Calculated properties

crystal & case & theory & remark & C-Al separation at the saddle point (bond formed in the reaction) [Å] & B-F separation at the saddle point (bond formed in the reaction) [Å] & interatomic B-C distance in the activated complex (bond cleaved by the reaction) [Å] & interatomic F-Al distance in the activated complex (bond cleaved by the reaction) [Å] & ν$_{imag}$ of the transition state (lower bound) [cm⁻¹] \\
\hline
(0001) surface of fluorinated α-Al$_2$O$_3$, 10.2 F atoms/nm² & ligand transfer F* + B(CH3)3 → CH3* + BF(CH3)2, which hands CH3 to a top Al atom (originally bonded to 2 O and 2 F), 1.37 nm² surface cell & r2SCAN+rVV10 & the starting site has a lower form & 1.98 & 1.51 & 2.25 & 1.81 & 195 \\